We ran RPBE//rev-vdW-DF2 on the surface reaction ScCp2Cl(ads) + Al(CH3)3(ads) → ScCp2(ads) + Al(CH3)3Cl(ads) on Al/Sc-terminated Al3Sc(111) (remark: this method puts whole depositions too far uphill; an adsorbate has partly split) and found that its reaction energy at infinite separation of the adsorbed species is 0.72 eV.
When the decomposition PF* → F* + P* on the Si-terminated RhSi(011) slab (MnP prototype, axes b < a < c) is calculated with RPBE//rev-vdW-DF2 (remark: not checked against measurements), the reaction energy at infinite separation of the adsorbed species is -1.23 eV.
When *NHN → *N2 + *H over Ru(0001) is calculated with r2SCAN+rVV10//rev-vdW-DF2 (remark: not checked against measurements), the reaction energy at infinite separation of the adsorbed species is -0.80 eV.
We ran rev-vdW-DF2//r2SCAN+rVV10 on the reaction Cl* + H* → HCl(g) (recombinative desorption) at the two atoms of one dimer (In-Cl and P-H) on otherwise clean InP(001)-2×4 with mixed dimers (2.77 nm² cell) (remark: not checked against measurements) and found that its E_rxn to fully separated products is 1.39 eV.
When the reaction MoCl5 → MoCl4* + Cl* at a full inhibitor layer of pyridine (bound by pyridine → C5H4N* + ½ H2; 4.6 per nm²) on clean Mo(110) (1.54 nm² cell) is calculated with optB88-vdW//r2SCAN+rVV10 (remark: not checked against measurements; other bonds change too), the reaction energy before product desorption, relative to the separated reactants is -1.66 eV.
When the CH4* → CH3* + H* step on the Ni-terminated δ-Ni2Si(100) slab (axes b < a < c) is calculated with RPBE//rev-vdW-DF2 (remark: not checked against measurements), the reaction energy at infinite separation of the adsorbed species is 0.47 eV.
We ran optB88-vdW//rev-vdW-DF2 on the reaction Ti(N(CH3)2)2Cl2* → Ti(CH3NCH2)(N(CH3)2)Cl2* + H* on N/Ti-terminated TiN(100) (remark: this method puts whole depositions too far uphill) and found that its reaction energy at infinite separation of the adsorbed species is 1.06 eV.
We ran ωB97M-V//r2SCAN+rVV10 on the reaction OH* + tBuCOOH → O2CtBu* + H2O (tBuCOOH = pivalic acid) on amorphous SiO2 with 4.1 OH per nm² (1.45 nm² cell) (remark: not checked against measurements; one patch of a glass that a learned potential made; the slab has a lower form) and found that its reaction energy before product desorption, relative to the separated reactants is -0.51 eV, its energy of the separated products relative to the separated reactants is -0.20 eV and its gaseous product desorption energy is 0.30 eV.
We ran RPBE//r2SCAN+rVV10 on the etch step (*Ge)2SiF2 → the surface without it + SiF2(g) (SiF2 leaving; once the site has reacted with 1 F2; Ge in place of two of the site's Si neighbours) on silicon (100)-(2×1) with a single fluorine on each dimer atom (1.18 nm² cell) (remark: r2SCAN+rVV10 missed its lab check on desorption) and found that its energy of reaction with the products at infinite separation is 1.49 eV and its energy change on desorption of the gaseous product is -0.13 eV.
When the bond-breaking step that turns adsorbed CoH(PF3)4 into adsorbed Co(PF3)4 plus hydrogen adatom on Co/Si-terminated CoSi(100) is calculated with rev-vdW-DF2 (remark: this method puts whole depositions too far uphill), the reaction energy at infinite separation of the adsorbed species is -0.10 eV.
We ran RPBE//rev-vdW-DF2 on TiHCl3* + H* → TiCl3* + H2* on γ-TiAl(110) (Al termination) (remark: this method puts whole depositions too far uphill; may include the slab's own magnetism) and found that its reaction energy at infinite separation of the adsorbed species is 0.79 eV.
When the surface step CH3NC(CH3)NCH(ads) → CH3NC(CH3)N(ads) + CH(ads) on CsCl-structured RuSi(110) with mixed Ru/Si termination is calculated with r2SCAN+rVV10//rev-vdW-DF2 (remark: not checked against measurements), the reaction energy at infinite separation of the adsorbed species is 0.04 eV.
We ran optB88-vdW//rev-vdW-DF2 on the reaction cyclo[CH(SiH)CHCHCHCH]* → cyclo[CH(Si)CHCHCHCH]* + H* on Si-terminated C49-TiSi2(021) (axes a < c < b) (remark: not checked against measurements) and found that its reaction energy at infinite separation of the adsorbed species is -0.04 eV.
We ran ωB97M-V//r2SCAN+rVV10 on the reaction H* + H* → H2(g) (recombinative desorption; both atoms leave one Ge atom) with both atoms from the first of two neighbouring top atoms that aren't dimerised (GeH-H and GeH-H) on H-covered Si(001)-2×1, with its top three layers of Ge (2.36 nm² cell) (remark: not checked against measurements) and found that its E_rxn to fully separated products is 1.04 eV and its pre-desorption reaction energy (to adsorbed products) is 1.21 eV.
When the reaction Co(PF3)3* → Co(PF3)2* + PF3* on Al/Co-terminated CoAl(110) is calculated with rev-vdW-DF2 (remark: this method puts whole depositions too far uphill), the reaction energy at infinite separation of the adsorbed species is -0.65 eV.
When the reaction Cu(hfac)(cod)* → Cu(CF3C(O)CC(CF3)O)(cod)* + H* on Cu(111) (cod: 1,5-cyclooctadiene, hfac: hexafluoroacetylacetonate) is calculated with RPBE//rev-vdW-DF2 (remark: this method puts whole depositions too far uphill), the reaction energy at infinite separation of the adsorbed species is 1.01 eV.
When H atom transfer from adsorbed SiHCl to the Si-terminated CoSi2(111) surface, leaving SiCl* is calculated with rev-vdW-DF2 (remark: not checked against measurements), the reaction energy at infinite separation of the adsorbed species is -0.13 eV.
When the elementary step *RhCl(PF3)2 + *AlH3 → *Rh(PF3)2 + *AlH3Cl on the Rh(111) surface is calculated with r2SCAN+rVV10//rev-vdW-DF2 (remark: this method puts whole depositions too far uphill; the slab's lower magnetic state isn't used), the reaction energy at infinite separation of the adsorbed species is -0.61 eV.
We ran rev-vdW-DF2 on *CH3NCH → *CH2NCH + *H on theta-CuAl2(001) (Al-terminated) (remark: not checked against measurements) and found that its reaction energy at infinite separation of the adsorbed species is 0.41 eV.
When the reaction O-H* + HfCl4 → O-HfCl3* + HCl at a full inhibitor layer of butylphosphonic acid (bound by BuPO3H2 + OH* → PC4H10O3* + H2O; 4.5 per nm²), less one molecule per cell, on hydroxylated m-ZrO2(-111) slab carrying 4.5 bridging OH per nm² (1.33 nm² cell) is calculated with r2SCAN+rVV10 (remark: not checked against measurements; other bonds change too; the reference layer relaxed to a lower form; the separated products may be too high), the energy of the separated products relative to the separated reactants is -0.10 eV.
We ran r2SCAN+rVV10 on the reaction O-H* + HfCp(NMe2)3 → O-Hf(C5H5)(NMe2)2* + HNMe2 (HfCp(NMe2)3 = (cyclopentadienyl)tris(dimethylamido)hafnium) on amorphous TiO2 with 4.1 OH/nm² (1.46 nm² cell) (remark: not checked against measurements; one patch of a glass that a learned potential made) and found that its reaction energy before product desorption, relative to the separated reactants is -3.37 eV, its energy of the separated products relative to the separated reactants is -1.85 eV and its gaseous product desorption energy is 1.52 eV.
We ran RPBE//rev-vdW-DF2 on the decomposition of adsorbed Al(N(CH3)2)3Cl to adsorbed Al(N(CH3)2)3 and adsorbed Cl on IrAl(110) terminated by both Al and Ir (remark: this method puts whole depositions too far uphill) and found that its reaction energy at infinite separation of the adsorbed species is -0.52 eV.
When CH3CH(CH3)NC(CH3)(O)NC(CH3)CH3* → CH3CH(CH3)NC(CH3)O* + CH3C(CH3)N* on Co(0001) is calculated with rev-vdW-DF2 (remark: not checked against measurements), the reaction energy at infinite separation of the adsorbed species is -1.86 eV.
We ran optB88-vdW//rev-vdW-DF2 on the reaction Rh(C2H4)2(Cp)* → Rh(C2H4)2* + (Cp)* on Al/Rh-terminated RhAl(110) (remark: this method puts whole depositions too far uphill) and found that its reaction energy at infinite separation of the adsorbed species is -1.46 eV.